First-principles data

Q: What does HSE06 on r²SCAN geometries give for an O atom (bonded to 3 In and 1 Zn; 3.90 Å from the defect) at interstitial H (charge +1; as a hydroxyl; nearest metals Zn at 2.6 Å, Zn at 2.6 Å, Zn at 2.7 Å, In at 2.9 Å and Ga at 3.1 Å) in melt-quenched amorphous InGaZnO4 (quench rate 270 K/ps) (remark: such values missed their lab check; a learned potential made the glass)?
A: The quadrupole coupling C_Q of ¹⁷O is -3.25 MHz.